DFT results

| Formula | Space group | Functional | Remark | Formation energy from the elements [eV/atom] |
|---|---|---|---|---|
| rhombohedral CaAl2As2 | R-3m, No. 166 | PET-OMat-S (machine-learned potential) | - | -0.67 |
| tetragonal Cu2RhAl3 | P4/mmm, No. 123 | DFT-HSE06 | doubtful: it includes the strain energy of another functional's geometry | -0.59 |
| rhombohedral CaNi4Sb2 | R-3m, No. 166 | DFT-r2SCAN | - | -0.38 |
| rhombohedral Cd3MgS2Te2 | R3m, No. 160 | MACE-MPA-0 (machine-learned potential) | - | -0.65 |
| tetragonal Cu5SnPb | P4/mmm, No. 123 | DFT-r2SCAN | - | 0.19 |
| tetragonal Ta4V3W | P4/mmm, No. 123 | DFT-r2SCAN | - | 0.00 |
| Ru2SiGe | P3m1 | rev-vdW-DF2 | doubtful: it includes the strain energy of another functional's geometry | -0.38 |
| VCoGe | Pnma | MACE-MPA-0 (machine-learned potential) | - | -0.31 |
| tetragonal MnNi2Al3 | P4/mmm, No. 123 | TM | doubtful: it includes the strain energy of another functional's geometry | -0.52 |
| CdPbCl6 | R-3 | mBEEF | - | -0.92 |
| trigonal CdGeAl2O5 | P3m1, No. 156 | rev-vdW-DF2 | - | -2.03 |
| In5AlNAs5 | Cm | TM | doubtful: it includes the strain energy of another functional's geometry | -0.13 |
| monoclinic MnCoFe6Pt2Ni6 | Cm, No. 8 | DFT-PBEsol | - | -0.01 |
| monoclinic BaSrCa2Zn4Ge4 | C2/m, No. 12 | DFT-PBEsol | - | -0.54 |
| trigonal Sn4GePb3 | P3m1, No. 156 | DFT (LDA) | doubtful: it includes the strain energy of another functional's geometry | 0.20 |
| monoclinic FeMn2Te4 | C2/m, No. 12 | DFT-PBEsol | - | -0.11 |